monoclinic gallium oxide, point defect $\mathrm{Y_{Ga}}$, 1 × 10²⁰ charge-neutral defects per cm³ on octahedral gallium sites by PBEsol (partly with r2SCAN force constants) + T-matrix and Boltzmann transport (remark: the same calculation in r2SCAN missed its lab check) → ⟨τ$_{ph}$-def⁻¹⟩ at 1.5 THz 3.6 ns⁻¹, ⟨τ$_{ph}$-def⁻¹⟩ at 2 THz 36 ns⁻¹, ⟨τ$_{ph}$-def⁻¹⟩ at 3 THz 66 ns⁻¹, ⟨τ$_{ph}$-def⁻¹⟩ at 4 THz 59 ns⁻¹, ⟨τ$_{ph}$-def⁻¹⟩ at 6 THz 44 ns⁻¹
gaseous Cr(dmp)3, dmp: 3-dimethylaminopropyl by ωB97M-V//PBE0-D3(BJ) → spin multiplicity of the lowest-energy spin state 4
Gd,Ta-codoped polar orthorhombic HfO$_{2}$ (Pca2₁) with 6.25% Gd and 6.25% Ta on the cation sites, σ = 0, Hf$_{28}$Gd$_{2}$Ta$_{2}$O$_{64}$ SQS (one configuration), monodomain, direction 1 = longest axis, direction 3 = +P defined from the fluorite structure by LDA (remark: not checked against measurements) → piezoelectric charge constant d33 -2.8 pm/V, piezoelectric charge constant d31 -1.5 pm/V, piezoelectric charge constant d32 -1.8 pm/V, piezoelectric charge constant d15 -1.5 pm/V, piezoelectric charge constant d24 8.1 pm/V, piezoelectric strain coefficient d33,f of a laterally clamped film, along c -4.00 pm/V
the aqueous equilibrium [PbCl(H2O)3]⁺ + Cl⁻ ⇌ [PbCl2(H2O)] + 2 H2O by ωB97M-V/SMD//B3LYP-D4 with 12 explicit outer waters (remark: this method missed its lab check; the method's mean absolute error on like measurements is 1.8 log units) → log K for binding at 25 °C -2.6, standard reaction Gibbs energy at 25 °C 14.6 kJ/mol
gaseous WBr, name: tungsten monobromide by ωB97M-V without VV10//ωB97X-D3(BJ) (remark: not checked against measurements) → mean electronic polarisability at zero frequency 11.7 Å^3
gas-phase reaction Si(NHtBu)(OMe)3 → Si(OMe)3 + NHtBu by a collision-limit estimate on PBE0-D3(BJ) (remark: not checked against measurements) → maximum possible log10 k∞ at 200 °C, k∞ in s⁻¹ -27.8, maximum possible log10 k∞ at 300 °C, k∞ in s⁻¹ -19.3, maximum possible log10 k∞ at 400 °C, k∞ in s⁻¹ -13.4
bare RuAl(110) surface, surface Ru atom (bonded to 6 Al and 4 Ru, and to N and Si of the adsorbate; 0.2 Å above the adsorbate-free surface's top heavy atom; one of 2 alike) beside intact adsorbed SiH2(NMe2)2, 1.00 nm⁻² coverage by r2SCAN on r2SCAN+rVV10 geometries (remark: at best metastable, as a reacted form is lower) → ground-state partial charge on Ru from Bader analysis -1.45 e, QTAIM charge of Ru in the presence of the core hole, including the hole's charge -1.33 e
wurtzite cadmium sulfide, point defect $\mathrm{Cr_{Cd}}$ by DD-RSH-CAM (remark: this method missed its lab check on levels) → zero-phonon line for electron capture in charge state +1 2.01 eV, relaxation energy for electron capture in charge state +1 0.57 eV, mean phonon energy of the q → q − 1 electron-capture transition with q = +1 37 meV, lower limit on the Huang–Rhys factor for electron capture by a center of charge +1 15.4, classical barrier for electron capture by multiphonon emission at a center of charge +1 0.92 eV, emission peak energy for radiative electron capture in charge state +1 1.44 eV
gaseous CoCl2(AsH3)⁺, quintet, cation of: (arsine)dichlorocobalt by PBE0-D3(BJ)//ωB97X-D3(BJ) (remark: the triplet is spin-contaminated, so the true gap may differ much; a ground state's spin is unsure) → ΔE$_{elec}$(triplet − quintet) 0.11 eV
W3Ni2N [P4132], r2SCAN structure by PBEsol → ρ₀λ figure of merit in the constant-mean-free-path approximation 35.9 ×10⁻¹⁶ Ω m²
gaseous InCl2(NC4H8), name: dichloro(pyrrolidino)indium by r2SCAN-D4//ωB97X-D3(BJ) (remark: not checked against measurements; the ion is at best metastable) → AIE 7.50 eV
a-InGaZnO$_{4}$ with OH coverage of 6.9 nm⁻², surface O atom (bonded to H and In; accepting an H bond from O; 0.1 Å above the adsorbate-free surface's top heavy atom) beside intact adsorbed pyridine, 0.86 nm⁻² coverage by PBEsol ΔSCF on r2SCAN+rVV10 geometries (remark: its lab check passed, but had no case like this; one small patch, and a learned potential made the glass; the surface is metastable, as it has a lower form; a bond of the surface opens) → O 1s core-level binding energy (CLBE, from the surface's pre-adsorption vacuum level, aligned to one measured peak) 535.91 eV, O 1s binding energy shift relative to the substrate peak 1.27 eV
bare Ru(0001), reaction CoCp(CO)2 → Co(C5H5)(CO)* + CO* (CoCp(CO)2 = dicarbonyl(cyclopentadienyl)cobalt) at a full inhibitor layer of aniline (bound by aniline → C6H6N* + ½ H2; 1.9 per nm²), 1.57 nm² cell by r2SCAN+rVV10 → q$_{B}$(reacting Co, TS) from Bader charge analysis 0.64 e, q$_{B}$(reacting C, TS) from Bader charge analysis 0.34 e
B2 MgAu by r2SCAN + Boltzmann transport (remark: this method missed its lab check) → ρ$_{ph}$(295 K) 5.73 micro-ohm cm, ρ$_{ph}$(373 K) 7.30 micro-ohm cm, ρ$_{ph}$(673 K) 13.3 micro-ohm cm
clean h-La$_{2}$O$_{3}$(0001) surface, Cl atom (in Cl3Hf; bonded to Hf, and to La of the surface) of the adsorbed product of the step HfCl4 → HfCl3* + Cl*, 0.83 nm⁻² coverage by HSE06 ΔSCF on r2SCAN+rVV10 geometries (remark: not checked against measurements; the product may have lower forms; a little less sure, as it converged slowly) → Cl 2p3/2 CLS vs. Hf-bonded Cl in gas-phase HfCl$_{4}$ -2.70 eV
originally adsorbate-free bixbyite Y$_{2}$O$_{3}$(111) following oxygen-to-chlorine exchange (4.6 O removed per nm², 2 Cl added per O removed), reaction O(surface) + 2 HCl(g) → 2 Cl(surface) + H2O(g), A = 1.94 nm² per surface cell by rev-vdW-DF2//r2SCAN+rVV10 (remark: not checked against measurements; a rebuilt layer, which a real surface needn't reach) → ΔE$_{r}$ averaged over coverage from 0 to this value -2.43 eV, mean ΔE$_{rxn}$ from 3.1 nm⁻² up to this coverage -1.48 eV